Relaxed structures from a DFT study of Hf on Ga's site in Ga3AlP4 (P-43m)

They can include metastable forms and reference structures, such as a clean host or a free molecule. Learned potentials proposed many of the starting structures, and made any amorphous part.

A periodic cell (Al6Ga17HfP24, charge +1), relaxed in r2SCAN with forces of up to 0.16 eV/Å left:
48
Lattice="-5.4595 -5.4595 5.4595 -5.4595 5.4595 5.4595 -5.4595 0 -10.9189" pbc="T T T"
P -6.885 1.294 -6.769
Ga -8.151 -2.707 -5.487
Al -5.433 -0.026 -5.435
Ga -8.225 2.753 -5.431
P -9.497 -4.156 -4.143
P -6.811 -1.376 -4.08
P -9.561 1.364 -4.089
P -4.086 1.358 -4.087
Ga -8.138 0.044 -2.753
Hf -10.921 -2.705 -2.719
Ga -2.727 -0.014 -2.73
Ga -10.917 2.737 -2.729
P -4.085 -1.366 -1.357
P -12.273 1.366 -1.371
P -6.8 1.378 -1.36
P -9.548 4.085 -1.362
P -9.472 -1.291 -1.293
Ga -8.146 -2.757 0.042
Al -10.924 0.035 0.034
Al -5.453 -0.008 -0.004
Ga -8.184 2.722 0.001
P -12.268 -1.377 1.36
P -6.813 -1.355 1.377
P -9.545 1.379 1.383
P -4.1 1.361 1.361
P -6.828 4.093 1.356
Ga -10.904 -2.731 2.727
Ga -5.468 -2.733 2.733
Ga -8.186 0 2.73
Ga -2.764 -0.041 2.701
Ga -10.904 2.731 2.749
Ga -5.468 2.731 2.709
Ga -13.611 -0.037 2.758
P -6.829 -4.101 4.086
P -9.561 -1.354 4.082
P -4.108 -1.38 4.101
P -12.273 1.363 4.097
P -6.827 1.38 4.076
P -4.105 4.085 4.08
Ga -8.228 -2.757 5.416
Al -5.45 0.034 5.425
Al -5.482 5.437 5.435
Al -10.921 -0.007 5.462
Ga -8.188 2.722 5.458
P -6.898 -1.296 6.753
P -9.572 1.377 6.819
P -6.824 4.084 6.82
Ga -8.233 0.042 8.21

A periodic cell (Al6Ga17HfP24, charge -1, atomic moments summing to 1 μB), relaxed in r2SCAN with forces of up to 0.11 eV/Å left:
48
Lattice="-5.4595 -5.4595 5.4595 -5.4595 5.4595 5.4595 -5.4595 0 -10.9189" pbc="T T T"
P -9.569 -1.379 -6.803
P -6.909 1.293 -6.744
Ga -8.146 -2.728 -5.484
Al -5.457 -0.02 -5.444
Ga -8.229 2.732 -5.432
P -9.475 -4.148 -4.161
P -6.805 -1.38 -4.081
P -9.571 1.358 -4.079
P -12.282 4.094 -4.092
Hf -10.928 -2.72 -2.721
Ga -5.456 -2.734 -2.704
Ga -8.147 0.028 -2.738
Ga -2.728 -0.017 -2.73
Ga -10.918 2.726 -2.728
P -4.094 -1.365 -1.351
P -12.264 1.357 -1.377
P -6.787 1.389 -1.374
P -9.552 4.094 -1.368
P -9.457 -1.292 -1.293
Ga -8.147 -2.732 0.033
Al -10.896 0.021 0.011
Al -5.455 0.004 0.003
Ga -8.184 2.725 -0.011
P -12.266 -1.375 1.341
P -9.533 -4.107 1.361
P -6.802 -1.357 1.39
P -9.548 1.387 1.384
P -4.093 1.358 1.355
P -6.821 4.091 1.355
Ga -10.901 -2.726 2.698
Ga -13.619 -0.028 2.718
Ga -8.187 0.005 2.728
Ga -2.757 -0.034 2.738
Ga -5.455 2.727 2.709
Ga -5.472 -2.729 2.757
P -6.84 -4.109 4.094
P -9.573 -1.357 4.068
P -12.279 1.355 4.107
P -6.823 1.382 4.076
P -4.107 4.086 4.087
Ga -8.223 -2.733 5.417
Al -5.471 0.017 5.448
Al -10.92 0.001 5.458
Ga -8.186 2.726 5.466
Al -5.455 5.448 5.451
P -6.919 -1.293 6.748
P -9.585 1.389 6.828
Ga -8.226 0.032 8.192

A periodic cell (Al6Ga17HfP24, charge -3), relaxed in r2SCAN with forces of up to 0.12 eV/Å left:
48
Lattice="-5.4595 -5.4595 5.4595 -5.4595 5.4595 5.4595 -5.4595 0 -10.9189" pbc="T T T"
P -6.822 -1.359 -9.544
P -9.569 -1.392 -6.794
P -6.933 1.31 -6.728
Ga -8.122 -2.735 -5.496
Al -5.444 -0.008 -5.463
Al -10.921 -5.441 -5.44
Al -10.919 -0.011 -5.447
Ga -8.252 2.749 -5.425
P -9.486 -4.082 -4.147
P -6.785 -1.376 -4.104
P -9.578 1.351 -4.066
Hf -10.949 -2.722 -2.682
Ga -8.139 0.013 -2.749
Ga -2.729 -0.017 -2.73
Ga -10.918 2.724 -2.727
P -12.255 1.331 -1.399
P -6.787 1.396 -1.376
P -9.547 4.106 -1.381
P -4.097 -1.359 -1.348
P -9.432 -1.321 -1.298
Ga -8.115 -2.75 0.036
Al -10.894 -0.008 -0.022
Al -5.458 0.012 -0.001
Ga -8.185 2.734 -0.018
P -12.266 -1.375 1.329
P -9.527 -4.105 1.356
P -6.797 -1.343 1.393
P -9.552 1.375 1.363
P -4.107 1.356 1.36
P -6.821 4.093 1.359
Ga -10.898 -2.722 2.693
Ga -13.619 -0.007 2.698
Ga -8.188 0.017 2.726
Ga -2.765 -0.037 2.741
Ga -10.905 2.723 2.746
Ga -5.462 2.724 2.723
Ga -5.477 -2.727 2.755
P -6.847 -4.107 4.095
P -9.582 -1.346 4.065
P -12.259 1.348 4.104
P -6.82 1.367 4.097
P -4.128 4.102 4.111
Ga -8.245 -2.747 5.407
Al -10.919 0.004 5.465
Ga -8.184 2.733 5.468
P -6.92 -1.332 6.748
P -9.586 1.395 6.83
Ga -8.226 0.01 8.182

A periodic cell (Al6Ga17HfP24, charge -3, atomic moments summing to 1 μB), relaxed in r2SCAN with forces of up to 0.13 eV/Å left:
48
Lattice="-5.4595 -5.4595 5.4595 -5.4595 5.4595 5.4595 -5.4595 0 -10.9189" pbc="T T T"
P -6.935 1.269 -6.704
Ga -8.148 -2.732 -5.485
Al -5.45 -0.028 -5.43
Ga -8.228 2.739 -5.428
P -9.475 -4.154 -4.183
P -6.81 -1.386 -4.075
P -9.576 1.368 -4.072
P -12.279 4.093 -4.096
Hf -10.946 -2.792 -2.704
Ga -8.167 0.017 -2.723
Ga -2.729 -0.008 -2.73
Ga -10.918 2.725 -2.727
P -4.097 -1.349 -1.352
P -12.261 1.361 -1.383
P -6.788 1.39 -1.37
P -9.553 4.093 -1.362
P -9.488 -1.325 -1.312
Ga -8.157 -2.708 0.025
Al -10.894 0.015 -0.007
Al -5.447 0.018 0.004
Ga -8.186 2.732 -0.008
P -12.252 -1.377 1.341
P -9.538 -4.105 1.356
P -6.793 -1.329 1.393
P -9.555 1.38 1.375
P -4.076 1.356 1.359
P -6.82 4.11 1.355
Ga -10.899 -2.725 2.702
Ga -13.62 -0.03 2.713
Ga -8.183 0.025 2.727
Ga -2.764 -0.045 2.74
Ga -5.452 2.727 2.7
Ga -5.474 -2.726 2.756
Ga -10.917 2.72 2.756
P -6.835 -4.106 4.101
P -4.121 -1.385 4.122
P -9.576 -1.331 4.068
P -12.292 1.352 4.101
P -6.814 1.385 4.08
P -4.1 4.083 4.075
Ga -8.208 -2.707 5.429
Al -5.457 5.441 5.436
Al -10.926 0.015 5.454
Al -5.469 0.02 5.459
Ga -8.183 2.736 5.461
P -6.873 -1.315 6.756
P -9.584 1.392 6.825
Ga -8.203 0.023 8.167

A periodic cell (Al6Ga17HfP24, charge -2, atomic moments summing to 0.6 μB), relaxed in r2SCAN:
48
Lattice="-5.4595 -5.4595 5.4595 -5.4595 5.4595 5.4595 -5.4595 0 -10.9189" pbc="T T T"
P -9.562 -1.376 -6.805
P -6.901 1.306 -6.73
Ga -8.142 -2.735 -5.491
Al -5.45 -0.022 -5.444
Ga -8.234 2.735 -5.429
P -9.495 -4.12 -4.164
P -6.798 -1.388 -4.088
P -9.572 1.356 -4.074
P -12.278 4.094 -4.09
Hf -10.933 -2.715 -2.706
Ga -8.149 0.015 -2.74
Ga -2.729 -0.016 -2.731
Ga -10.919 2.719 -2.728
P -12.263 1.346 -1.385
P -6.789 1.388 -1.378
P -9.554 4.094 -1.37
P -4.096 -1.359 -1.349
P -9.456 -1.302 -1.282
Ga -8.136 -2.74 0.034
Al -10.901 0.017 0.007
Al -5.456 0.007 0.002
Ga -8.185 2.729 -0.015
P -12.271 -1.37 1.342
P -9.532 -4.107 1.36
P -6.798 -1.35 1.391
P -9.549 1.384 1.379
P -4.095 1.358 1.354
P -6.821 4.094 1.358
Ga -10.9 -2.721 2.692
Ga -13.633 -0.014 2.71
Ga -8.188 0.004 2.727
Ga -2.749 -0.024 2.74
Ga -5.459 2.724 2.711
Ga -5.473 -2.723 2.761
Ga -10.911 2.722 2.756
P -6.84 -4.11 4.093
P -9.578 -1.35 4.07
P -12.274 1.349 4.106
P -6.824 1.378 4.083
P -4.114 4.084 4.093
Ga -8.228 -2.737 5.413
Al -5.461 0.014 5.449
Al -10.921 0.002 5.462
Ga -8.187 2.731 5.469
Al -5.46 5.452 5.453
P -6.905 -1.308 6.737
P -9.585 1.39 6.832
Ga -8.221 0.016 8.182

A periodic cell (Al6Ga17HfP24, charge -2, atomic moments summing to 1.3 μB), relaxed in r2SCAN with forces of up to 0.13 eV/Å left:
48
Lattice="-5.4595 -5.4595 5.4595 -5.4595 5.4595 5.4595 -5.4595 0 -10.9189" pbc="T T T"
P -6.939 1.263 -6.712
Ga -8.15 -2.722 -5.483
Al -5.456 -0.026 -5.431
Ga -8.225 2.743 -5.429
P -9.459 -4.17 -4.186
P -6.817 -1.379 -4.071
P -9.572 1.371 -4.07
Hf -10.941 -2.798 -2.717
Ga -5.462 -2.74 -2.704
Ga -8.172 0.02 -2.72
Ga -2.728 -0.006 -2.73
Ga -10.917 2.739 -2.727
P -6.831 -4.102 -1.354
P -4.095 -1.36 -1.354
P -12.26 1.368 -1.384
P -6.79 1.389 -1.37
P -9.547 4.097 -1.361
P -9.495 -1.32 -1.319
Ga -8.167 -2.708 0.023
Al -10.898 0.015 -0.009
Al -5.45 0.015 0.004
Ga -8.185 2.725 -0.005
P -12.253 -1.38 1.343
P -9.538 -4.104 1.358
P -1.366 -1.36 1.363
P -6.801 -1.341 1.39
P -9.558 1.383 1.376
P -4.08 1.358 1.356
P -6.818 4.101 1.354
Ga -10.899 -2.733 2.708
Ga -13.611 -0.035 2.718
Ga -8.183 0.031 2.728
Ga -2.771 -0.048 2.74
Ga -5.448 2.728 2.702
Ga -5.476 -2.731 2.751
P -6.837 -4.103 4.101
P -4.124 -1.385 4.121
P -9.569 -1.342 4.068
P -6.81 1.387 4.077
Ga -8.206 -2.707 5.432
Al -5.453 5.44 5.437
Al -10.92 0.015 5.455
Al -5.467 0.019 5.464
Ga -8.183 2.729 5.459
P -6.879 -1.304 6.762
P -9.581 1.393 6.826
Ga -8.201 0.029 8.174
P -9.554 -1.371 9.531

A periodic cell (Al6Ga17HfP24, atomic moments summing to 0.6 μB), relaxed in r2SCAN with forces of up to 0.11 eV/Å left:
48
Lattice="-5.4595 -5.4595 5.4595 -5.4595 5.4595 5.4595 -5.4595 0 -10.9189" pbc="T T T"
P -6.904 1.279 -6.759
Ga -8.153 -2.722 -5.479
Al -5.439 -0.024 -5.446
Ga -8.223 2.736 -5.438
P -9.475 -4.176 -4.155
P -6.804 -1.373 -4.085
P -9.559 1.365 -4.08
Hf -10.92 -2.716 -2.725
Ga -8.127 0.044 -2.737
Ga -2.727 -0.016 -2.731
Ga -10.918 2.73 -2.729
P -4.095 -1.365 -1.357
P -12.277 1.365 -1.377
P -6.781 1.399 -1.373
P -9.542 4.085 -1.368
P -9.454 -1.277 -1.301
Ga -8.145 -2.738 0.024
Al -10.913 0.03 0.013
Al -5.458 0.002 -0.002
Ga -8.181 2.723 -0.004
P -12.251 -1.387 1.342
P -9.531 -4.105 1.357
P -6.813 -1.352 1.381
P -9.549 1.382 1.379
P -4.097 1.355 1.363
P -6.819 4.093 1.358
Ga -10.885 -2.725 2.705
Ga -13.602 -0.048 2.722
Ga -8.187 0.005 2.729
Ga -2.773 -0.049 2.737
Ga -10.913 2.727 2.746
Ga -5.46 2.727 2.713
Ga -5.488 -2.727 2.752
P -6.841 -4.106 4.1
P -9.559 -1.353 4.08
P -4.125 -1.388 4.119
P -12.275 1.353 4.096
P -6.824 1.381 4.079
P -4.109 4.088 4.087
Ga -8.224 -2.738 5.433
Al -5.462 0.029 5.447
Al -5.477 5.436 5.449
Al -10.917 0.002 5.462
Ga -8.193 2.723 5.461
P -6.918 -1.278 6.761
P -9.591 1.399 6.83
P -6.834 4.084 6.829
Ga -8.246 0.045 8.194

A periodic cell (Al12Ga35HfP48, charge +1), relaxed in r2SCAN:
96
Lattice="5.4595 10.9189 5.4595 5.4595 5.4595 -10.9189 -5.4595 10.9189 -5.4595" pbc="T T T"
P 1.364 15.01 -12.284
Ga 2.735 13.649 -10.913
Al 0.014 16.346 -10.883
Ga 2.772 19.091 -10.878
P 4.032 9.617 -9.607
P 1.351 12.293 -9.565
P 4.095 15.018 -9.555
P 1.364 17.747 -9.55
P -1.372 15.006 -9.542
P 4.106 20.484 -9.543
Hf 5.465 8.166 -8.182
Ga 2.69 10.965 -8.164
Ga 0.003 13.656 -8.189
Ga 5.459 13.656 -8.189
Ga 2.734 16.378 -8.185
Ga 5.459 19.102 -8.189
Ga 2.728 21.84 -8.184
Ga 5.458 24.561 -8.19
P 1.352 9.562 -6.827
P 6.896 9.63 -6.767
P -1.353 12.283 -6.838
P 4.096 12.294 -6.819
P 1.365 15.017 -6.828
P 6.823 15.018 -6.827
P 4.094 17.746 -6.824
P 1.364 20.475 -6.827
P 6.813 20.481 -6.837
P 4.093 23.207 -6.822
P 4.011 6.755 -6.746
Al -0.004 10.927 -5.452
Ga 8.184 13.647 -5.467
Ga -2.687 13.681 -5.509
Ga 2.727 13.657 -5.455
Al 0.01 16.384 -5.465
Al 5.449 16.372 -5.465
Ga 2.729 19.11 -5.461
Ga 8.151 19.089 -5.5
Al 5.451 21.834 -5.461
Ga 2.681 8.221 -5.415
Al 5.446 10.951 -5.427
P -4.013 12.217 -4.174
P 1.346 6.823 -4.087
P -1.354 9.543 -4.098
P 4.092 9.561 -4.088
P 1.363 12.288 -4.098
P 6.825 12.298 -4.084
P -1.356 15.021 -4.099
P 4.091 15.017 -4.092
P 9.552 15.01 -4.099
P 1.368 17.745 -4.101
P 6.811 17.746 -4.102
P 4.092 20.476 -4.095
Ga 8.144 16.338 -2.756
Ga -2.684 16.429 -2.756
Ga 2.732 5.468 -2.732
Ga 0.001 8.192 -2.722
Ga 5.459 8.191 -2.724
Ga -2.687 10.881 -2.704
Ga 2.726 10.928 -2.724
Ga 5.446 13.646 -2.725
Ga 0.006 13.651 -2.73
Ga 2.728 16.382 -2.729
Ga 0.009 19.111 -2.743
Ga 5.45 19.109 -2.731
Ga 2.729 21.843 -2.736
P 1.36 4.103 -1.375
P -1.37 6.831 -1.369
P 4.096 6.826 -1.365
P 1.366 9.559 -1.368
P -1.352 12.285 -1.36
P 4.092 12.284 -1.359
P 1.365 15.016 -1.369
P 6.809 15.004 -1.362
P 4.097 17.745 -1.366
P -1.343 17.758 -1.36
P 1.371 20.468 -1.38
Al 0.016 5.49 -0.025
Ga 2.735 8.197 -0.006
Al 0.011 10.915 0.008
Al 5.459 10.917 -0.003
Ga 8.186 13.646 0.003
Ga 2.728 13.651 -0.001
Al 0.01 16.375 -0.001
Al 5.452 16.378 -0.001
Ga 2.731 19.107 -0.004
P 1.365 6.837 1.359
P 4.096 9.557 1.362
P 1.366 12.289 1.364
P 6.819 12.285 1.362
P 4.091 15.017 1.364
P 1.365 17.75 1.36
Ga 2.727 10.915 2.723
Ga 5.458 13.65 2.721
Ga 2.728 16.381 2.725
P 4.095 12.285 4.087
Al 5.445 10.887 5.424

A periodic cell (Al12Ga35HfP48, charge -1, atomic moments summing to 1 μB), relaxed in r2SCAN:
96
Lattice="5.4595 10.9189 5.4595 5.4595 5.4595 -10.9189 -5.4595 10.9189 -5.4595" pbc="T T T"
Ga 2.731 10.923 -13.645
Ga 0.001 13.661 -13.647
P 1.368 15.022 -12.283
Ga 2.725 13.648 -10.922
Al -0.018 16.356 -10.907
Ga 2.751 19.112 -10.903
P 4.002 9.649 -9.64
P 1.34 12.309 -9.564
P 4.094 15.016 -9.557
P 1.359 17.743 -9.564
P 6.822 17.742 -9.553
P -1.371 15.008 -9.535
P 4.104 20.484 -9.546
Ga 0.007 8.188 -8.189
Hf 5.442 8.22 -8.196
Ga -2.716 10.927 -8.192
Ga 2.691 10.954 -8.189
Ga -0.005 13.648 -8.194
Ga 5.459 13.642 -8.192
Ga 2.724 16.38 -8.195
Ga 5.456 19.11 -8.192
Ga 2.727 21.846 -8.188
P 4.037 6.762 -6.762
P 1.367 9.554 -6.823
P 6.906 9.642 -6.762
P -1.331 12.277 -6.841
P 4.096 12.284 -6.819
P 1.365 15.012 -6.834
P 6.82 15.016 -6.829
P 4.098 17.739 -6.828
P 1.362 20.473 -6.829
P 6.806 20.477 -6.84
P 4.095 23.212 -6.823
Ga 2.727 2.734 -5.452
Ga -2.724 8.194 -5.463
Al 0.01 10.91 -5.466
Ga -2.701 13.624 -5.478
Ga 2.729 13.645 -5.463
Ga 8.196 13.656 -5.458
Al 0.001 16.367 -5.467
Al 5.459 16.374 -5.455
Ga 2.733 19.105 -5.464
Ga 8.163 19.104 -5.486
Al 5.456 21.84 -5.46
Al -0.007 5.462 -5.445
Ga 2.705 8.169 -5.436
Al 5.473 10.934 -5.437
P 1.343 6.82 -4.067
P -1.341 9.543 -4.105
P 4.089 9.558 -4.101
P -4.036 12.228 -4.144
P 1.361 12.284 -4.099
P 6.819 12.311 -4.079
P -1.361 15.016 -4.104
P 4.089 15.013 -4.093
P 9.55 15.021 -4.095
P 1.362 17.738 -4.111
P 6.82 17.737 -4.096
P 4.096 20.471 -4.1
Ga 0.001 2.729 -2.721
Ga 2.724 5.454 -2.721
Ga -0.004 8.187 -2.73
Ga 5.454 8.188 -2.739
Ga -2.706 10.898 -2.745
Ga 2.726 10.912 -2.733
Ga -0.003 13.648 -2.734
Ga 5.447 13.651 -2.713
Ga -2.683 16.41 -2.726
Ga 2.73 16.383 -2.732
Ga 8.169 16.353 -2.71
Ga 0.022 19.116 -2.741
P 1.369 4.091 -1.358
P -1.366 6.844 -1.374
P 4.099 6.824 -1.367
P 1.36 9.553 -1.367
P -1.358 12.283 -1.363
P 4.086 12.277 -1.364
P 1.363 15.018 -1.369
P 4.098 17.743 -1.366
P -1.331 17.777 -1.364
P 1.377 20.471 -1.388
P 6.794 15.004 -1.349
Al -0.001 5.478 -0.026
Ga 2.73 8.186 -0.003
Al 0.001 10.917 -0.003
Al 5.459 10.918 -0.002
Ga 2.726 13.647 0.001
Al 0.006 16.386 0
Al 0.023 21.816 -0.004
P 1.368 6.825 1.358
P 4.098 9.554 1.36
P 6.819 12.284 1.366
P 4.088 15.011 1.369
P 1.366 17.753 1.365
Ga 2.738 10.918 2.733
P 4.103 12.276 4.101

A periodic cell (Al12Ga35HfP48, atomic moments summing to 0.5 μB), relaxed in r2SCAN:
96
Lattice="5.4595 10.9189 5.4595 5.4595 5.4595 -10.9189 -5.4595 10.9189 -5.4595" pbc="T T T"
Ga 2.729 10.918 -13.645
Ga -0.001 13.65 -13.647
P 1.367 15.016 -12.284
Ga 2.729 13.647 -10.917
Al -0.002 16.363 -10.912
Ga 2.772 19.099 -10.886
P 4.008 9.63 -9.625
P 1.343 12.302 -9.565
P -1.371 15.015 -9.551
P 4.095 15.015 -9.556
P 1.36 17.745 -9.562
P 6.823 17.742 -9.552
P 4.113 20.483 -9.541
Hf 5.466 8.213 -8.192
Ga -2.723 10.927 -8.189
Ga 2.683 10.952 -8.18
Ga 5.459 13.643 -8.192
Ga 0 13.661 -8.199
Ga 2.729 16.38 -8.193
Ga 5.46 19.104 -8.188
Ga 2.728 21.839 -8.187
P 4.019 6.768 -6.776
P 1.357 9.554 -6.82
P 6.915 9.636 -6.752
P -1.334 12.283 -6.843
P 4.093 12.284 -6.824
P 1.366 15.017 -6.833
P 6.82 15.014 -6.83
P 4.095 17.742 -6.827
P 9.556 17.742 -6.819
P 1.362 20.472 -6.829
P 6.804 20.479 -6.835
P 4.092 23.208 -6.822
Ga -2.724 8.191 -5.459
Al 0.006 10.917 -5.46
Ga -2.689 13.645 -5.492
Ga 2.726 13.648 -5.463
Ga 8.188 13.65 -5.462
Al 0.008 16.379 -5.466
Al 5.452 16.37 -5.462
Ga 2.731 19.108 -5.463
Ga 8.149 19.097 -5.488
Al 5.45 21.836 -5.459
Ga 2.69 8.179 -5.427
Al 5.451 10.934 -5.438
P 1.337 6.809 -4.075
P -1.335 9.537 -4.101
P 4.087 9.552 -4.099
P -4.013 12.222 -4.148
P 1.364 12.284 -4.099
P 6.819 12.295 -4.088
P -1.351 15.018 -4.104
P 4.087 15.011 -4.096
P 9.548 15.014 -4.092
P 1.365 17.746 -4.101
P 6.808 17.737 -4.098
P 4.092 20.473 -4.095
Ga 0 2.729 -2.725
Ga 2.728 5.457 -2.727
Ga 0.001 8.18 -2.723
Ga 5.455 8.188 -2.735
Ga -2.689 10.882 -2.73
Ga 2.724 10.913 -2.73
Ga 0.004 13.647 -2.732
Ga 5.441 13.64 -2.725
Ga 8.146 16.341 -2.723
Ga -2.676 16.414 -2.735
Ga 2.728 16.38 -2.731
Ga 0.017 19.119 -2.734
Ga 5.456 19.107 -2.728
P 1.367 4.092 -1.362
P -1.367 6.831 -1.366
P 4.098 6.823 -1.366
P 1.364 9.549 -1.366
P -1.35 12.279 -1.361
P 4.087 12.273 -1.364
P 1.366 15.014 -1.368
P 6.79 14.993 -1.355
P 4.094 17.741 -1.364
P -1.332 17.766 -1.358
P 1.375 20.478 -1.371
Al 0.009 5.475 -0.019
Ga 2.732 8.187 -0.001
Al 0.009 10.912 0.002
Al 5.459 10.915 -0.002
Ga 2.726 13.643 -0.001
Ga 8.183 13.647 0.005
Al 0.013 16.379 0.002
Al 5.444 16.371 0.008
Al -0.002 21.82 -0.006
P 1.369 6.823 1.362
P 4.098 9.554 1.363
P 6.817 12.283 1.366
P 4.085 15.007 1.37
P 1.367 17.75 1.367
Ga 2.733 10.917 2.73

A periodic cell (Al6Ga17HfP24, charge +1), relaxed in HSE06 with forces of up to 0.18 eV/Å left:
48
Lattice="-5.4595 -5.4595 5.4595 -5.4595 5.4595 5.4595 -5.4595 0 -10.9189" pbc="T T T"
P -6.9 1.275 -6.749
Ga -8.146 -2.705 -5.493
Al -5.429 -0.032 -5.426
Ga -8.23 2.753 -5.425
P -9.48 -4.179 -4.165
P -6.812 -1.376 -4.079
P -9.563 1.363 -4.085
P -4.085 1.359 -4.087
Ga -8.134 0.046 -2.751
Hf -10.921 -2.714 -2.724
Ga -2.727 -0.017 -2.73
Ga -10.917 2.738 -2.729
P -4.093 -1.362 -1.357
P -12.271 1.365 -1.372
P -6.8 1.381 -1.358
P -9.548 4.083 -1.358
P -9.461 -1.278 -1.276
Ga -8.138 -2.758 0.048
Al -10.925 0.042 0.04
Al -5.457 -0.005 -0.003
Ga -8.181 2.725 0.006
P -12.266 -1.376 1.358
P -6.809 -1.353 1.38
P -9.546 1.38 1.382
P -4.103 1.361 1.36
P -6.821 4.097 1.357
Ga -10.905 -2.731 2.725
Ga -5.468 -2.733 2.733
Ga -8.186 0.001 2.729
Ga -2.769 -0.045 2.697
Ga -10.905 2.73 2.749
Ga -5.468 2.731 2.711
Ga -13.606 -0.043 2.762
P -6.829 -4.101 4.086
P -9.564 -1.352 4.08
P -4.109 -1.377 4.102
P -12.27 1.361 4.1
P -6.826 1.379 4.077
P -4.103 4.085 4.081
Ga -8.235 -2.758 5.41
Al -5.448 0.041 5.421
Al -5.488 5.429 5.428
Al -10.918 -0.005 5.463
Ga -8.191 2.725 5.451
P -6.911 -1.281 6.735
P -9.571 1.381 6.816
P -6.826 4.082 6.819
Ga -8.238 0.047 8.209

A periodic cell (Al6Ga17HfP24, charge -1, net moment 2 μB), relaxed in HSE06:
48
Lattice="-5.4595 -5.4595 5.4595 -5.4595 5.4595 5.4595 -5.4595 0 -10.9189" pbc="T T T"
P -6.822 -1.359 -9.547
P -9.574 -1.396 -6.799
P -6.903 1.295 -6.749
Ga -8.145 -2.739 -5.479
Al -10.907 5.443 -5.467
Al -5.465 -0.022 -5.446
Ga -8.229 2.726 -5.44
P -9.483 -4.146 -4.157
P -6.807 -1.383 -4.076
P -9.566 1.358 -4.073
P -4.079 1.351 -4.105
Hf -10.93 -2.708 -2.718
Ga -5.454 -2.73 -2.701
Ga -8.152 0.019 -2.727
Ga -2.728 -0.007 -2.73
Ga -10.915 2.731 -2.73
P -12.264 1.357 -1.389
P -6.796 1.391 -1.367
P -9.55 4.102 -1.372
P -4.09 -1.358 -1.348
P -9.459 -1.297 -1.282
Ga -8.143 -2.734 0.03
Al -10.907 0.016 0.005
Al -5.456 0.008 0.002
Ga -8.193 2.733 -0.008
P -12.259 -1.392 1.342
P -6.808 -1.348 1.388
P -9.561 1.384 1.377
P -4.092 1.352 1.36
P -6.824 4.1 1.351
Ga -10.896 -2.731 2.708
Ga -5.479 -2.73 2.75
Ga -13.617 -0.03 2.705
Ga -8.187 0.019 2.729
Ga -5.458 2.729 2.701
Ga -2.76 -0.037 2.751
P -6.834 -4.108 4.103
P -9.569 -1.348 4.069
P -12.277 1.349 4.099
P -6.812 1.384 4.083
P -4.109 4.081 4.078
Ga -8.228 -2.732 5.422
Al -10.918 0.006 5.459
Al -5.463 0.015 5.452
Ga -8.18 2.733 5.467
P -6.914 -1.296 6.737
P -9.578 1.392 6.828
Ga -8.22 0.021 8.182

A periodic cell (Al6Ga17HfP24, net moment 1 μB), relaxed in HSE06:
48
Lattice="-5.4595 -5.4595 5.4595 -5.4595 5.4595 5.4595 -5.4595 0 -10.9189" pbc="T T T"
P -6.903 1.28 -6.765
Ga -8.157 -2.728 -5.478
Al -5.448 -0.019 -5.445
Ga -8.218 2.731 -5.439
P -9.475 -4.175 -4.148
P -6.804 -1.379 -4.085
P -9.565 1.366 -4.083
Hf -10.923 -2.712 -2.722
Ga -8.127 0.046 -2.741
Ga -2.728 -0.012 -2.729
Ga -10.918 2.734 -2.729
P -4.093 -1.36 -1.35
P -12.27 1.365 -1.375
P -6.784 1.394 -1.365
P -9.55 4.091 -1.364
P -9.446 -1.276 -1.303
Ga -8.146 -2.738 0.023
Al -10.911 0.021 0.009
Al -5.456 0.004 0.004
Ga -8.184 2.728 -0.006
P -12.248 -1.391 1.346
P -9.534 -4.107 1.355
P -6.815 -1.352 1.38
P -9.553 1.378 1.371
P -4.096 1.354 1.37
P -6.821 4.1 1.353
Ga -10.886 -2.731 2.711
Ga -5.49 -2.731 2.749
Ga -2.769 -0.052 2.738
Ga -13.604 -0.05 2.724
Ga -8.187 0.011 2.729
Ga -10.906 2.729 2.748
Ga -5.466 2.73 2.711
P -6.839 -4.107 4.105
P -9.559 -1.352 4.079
P -4.128 -1.392 4.117
P -12.274 1.355 4.092
P -6.82 1.379 4.087
P -4.11 4.081 4.087
Ga -8.227 -2.738 5.435
Al -5.468 5.44 5.447
Al -10.918 0.004 5.457
Al -5.464 0.021 5.451
Ga -8.189 2.727 5.464
P -6.927 -1.278 6.763
P -9.591 1.395 6.826
P -6.825 4.09 6.824
Ga -8.246 0.046 8.198

A periodic cell (Al6Ga17HfP24, charge -3), relaxed in HSE06:
48
Lattice="-5.4595 -5.4595 5.4595 -5.4595 5.4595 5.4595 -5.4595 0 -10.9189" pbc="T T T"
P -6.818 -1.356 -9.546
P -9.577 -1.397 -6.79
P -6.938 1.314 -6.728
Ga -8.122 -2.733 -5.498
Al -5.449 -0.006 -5.467
Al -10.911 -5.439 -5.435
Al -10.92 -0.019 -5.435
Ga -8.252 2.753 -5.427
P -9.485 -4.069 -4.145
P -6.785 -1.381 -4.103
P -9.573 1.348 -4.067
Hf -10.954 -2.712 -2.672
Ga -8.14 0.006 -2.747
Ga -2.729 -0.01 -2.729
Ga -10.914 2.725 -2.73
P -12.252 1.333 -1.403
P -6.793 1.394 -1.372
P -9.548 4.107 -1.38
P -4.096 -1.355 -1.348
P -9.419 -1.329 -1.291
Ga -8.107 -2.758 0.04
Al -10.897 -0.017 -0.032
Al -5.456 0.016 0
Ga -8.189 2.739 -0.016
P -12.255 -1.384 1.329
P -9.533 -4.106 1.353
P -6.797 -1.333 1.395
P -9.56 1.37 1.354
P -4.105 1.353 1.369
P -6.822 4.102 1.356
Ga -10.894 -2.725 2.703
Ga -13.626 -0.015 2.687
Ga -8.187 0.03 2.728
Ga -2.764 -0.043 2.746
Ga -10.9 2.724 2.745
Ga -5.469 2.726 2.72
Ga -5.478 -2.727 2.75
P -6.837 -4.109 4.1
P -9.58 -1.335 4.066
P -12.267 1.344 4.088
P -6.813 1.367 4.108
P -4.131 4.098 4.104
Ga -8.252 -2.754 5.403
Al -10.923 0.012 5.46
Ga -8.183 2.738 5.47
P -6.93 -1.343 6.743
P -9.582 1.393 6.828
Ga -8.223 0.005 8.182
